1. trigonal B21 N5 O24 (P312): r²SCAN, at 300 K with vibrations V(300 K) from r2SCAN with phonon contributions 25.86 Å3/atom
2. Cd4SeS3 (R3m): r²SCAN+rVV10 bulk modulus K 60 GPa
3. rhombohedral N1 Th2 (R3̄m): PBEsol mass density 11.88 g cm⁻³, energy relative to the most stable decomposition products 221 meV atom⁻¹, DOS at EF 1.39 per eV per atom
4. orthorhombic Ge1 Ir1 Re1 Si2 (Pbcn): r2SCAN bulk modulus K 223 GPa
5. orthorhombic B6 Ru1 Y2(041) (Pbam): r2SCAN WF 3.8 eV
6. hexagonal B1 P1 (P6₃mc): HSE06 heat of formation -0.5 eV per atom [expt.: B1 P1 (cubic, F-43m): formation enthalpy -115.5 kJ/mol (298 K)]
7. rhombohedral Sc1 Si1 Te3 (R3̄), temperature: 300: r²SCAN+rVV10 lattice thermal conductivity along the c axis at room temperature (BTE, r2SCAN) 1.13 W/m-K
8. orthorhombic Cd2 Cs1 Mg1 Rb1 Te4(001) (Pbam): r²SCAN+rVV10 (remark: may be polar) surface energy γ 0.7 J m-2
9. V2WO6 (P42/mnm), double counting: following, bands: r2scan, kelvin: 600, wavelength: 633: r²SCAN+DMFT at 600 K with no U on the anions, paramagnetic, at long wavelengths long-wavelength refractive index from DMFT 3.13
10. Cs8Rb2Hf5O2F30 (P-1): r²SCAN+rVV10 magnetic moment per atom 0.0 μB/atom
11. rhombohedral Hf1 O3 Zn1 (R3̄c): r2SCAN elastic shear modulus 90 GPa, Young modulus 234 GPa
12. monoclinic O6 Ti1 V2 (Cm): r²SCAN+U with independent particles and r²SCAN+U's gap, where absorption reaches 1 per μm (remark: by direct transitions alone, 0.10 eV above the indirect gap) photon energy at α = 1 × 10⁴ cm⁻¹ 1.21 eV
13. monoclinic B5 Th1 Y1(311̄) (C2/c): r2SCAN WF 2.6 eV
14. monoclinic Cu1 Li1 O2 (C2/m), temperature: 300: Boltzmann equation in r²SCAN+U average lattice thermal conductivity at room temperature from the Boltzmann transport equation with r2SCAN+U 15.52 W/m-K, r2SCAN+U phonon thermal conductivity at room temperature in the direction of poorest heat conduction 5.67 W/m-K, r2SCAN+U anisotropy ratio (max/min) of the lattice thermal conductivity at room temperature 5.8, r2SCAN+U average phonon linewidth-to-frequency ratio at room temperature 3.6 %, κC/(κP + κC) at room temperature (r2SCAN+U phonon BTE) 2.05 %
15. CsMgF3 (R-3m): HSE06 magnetic moment per atom 0.0 μB/atom
16. MgZnS2 (P-4m2), temperature: 300: Boltzmann equation in r²SCAN r²SCAN-calculated mean κph at room temperature 17.6 W/m-K, smallest principal value of the lattice thermal conductivity tensor at room temperature from the Boltzmann transport equation with r²SCAN 15.01 W/m-K, lattice thermal conductivity anisotropy ratio κ_max/κ_min at room temperature (BTE, r2SCAN) 1.25, mean phonon Γ/ω at room temperature (r2SCAN BTE) 0.96 %, off-diagonal fraction κOD/κL at room temperature (BTE, r2SCAN) 0.52 %
17. monoclinic In1 Sb1 Te4 (C2/m): r²SCAN+rVV10 magnetic moment per atom 0.0 μB/atom
18. orthorhombic Mo1 O4 W1 (Cmmm): r²SCAN+U phonon mean free path at 50% cumulative lattice thermal conductivity at room temperature (BTE, r2SCAN+U) 71.3 nm, four-phonon contribution to the total scattering rate of heat-carrying phonons at room temperature (BTE, r2SCAN+U) 3.3 %
19. monoclinic Mg1 Te7 (C2): r2SCAN bulk modulus K 13 GPa
20. monoclinic As2 O2 S1 (P2₁/c): Meep, on r²SCAN+rVV10 with the gap of HSE06 wire grid polarizer contrast ratio at 193 nm 35.1 dB, wire grid polarizer transmission (193 nm) 25 %
21. orthorhombic Gd2 O6 W1 (P2₁2₁2₁): HSE06 (remark: without scattering by spins) aa component of the lattice thermal conductivity tensor at room temperature (phonon Boltzmann equation, DFT-HSE06) 2.95 W/m-K, lattice thermal conductivity along the b axis at room temperature from the Boltzmann transport equation with HSE06 3.01 W/m-K, lattice part of the thermal conductivity parallel to c at room temperature (Boltzmann transport theory, HSE06 hybrid DFT) 3.01 W/m-K, mean lattice contribution to the thermal conductivity at room temperature with all elements monoisotopic (Boltzmann equation, HSE06) 3.00 W/m-K, highest principal lattice thermal conductivity at room temperature from the Peierls–Boltzmann equation with the HSE06 hybrid functional 3.01 W/m-K
22. Y3Ir5Cu (P-3m1): r2SCAN magnetic moment per atom 0.0 μB/atom
23. orthorhombic Cs2 Li1 O4 Ta1 (Fddd): r²SCANh, of the electrons alone, at long wavelengths Δn 0.054, refractive index 1.625
24. monoclinic Al2 Cs4 Hg3 In2 Te12 Zn1 (C2/c): HSE06 calculated E_gap 2.0 eV